Computed values

ordered InAs<sub>0.25</sub>Sb<sub>0.75</sub> (P3m1)
functional: rSCAN
remark: doubtful: it includes the strain energy of another functional's geometry
formation energy per atom: -0.24 eV atom⁻¹